Simulation summary

intermetallic Ti3VPd (space group Ima2) by r2SCAN → unsigned quadrupole coupling constant (QCC) of Pd 83.2 MHz, max. NQR freq. (Pd) 23.2 MHz